First-principles data

r2SCAN+rVV10 gives polar orthorhombic (Pca21) HfO2 with La on 6.25% of the cation sites and compensating vacancies on 1.56% of the O sites, with the dopants filling adjacent cation planes in turn, normal to the polar phase's b axis (Pbcm-mediated uniform switching, O displaced through the metal planes, Hf30La2O63 supercell, no external stress) an average anion displacement relative to the cations of 0.699 angstrom and an effective charge per anion over the polarization reversal path of -2.05 e.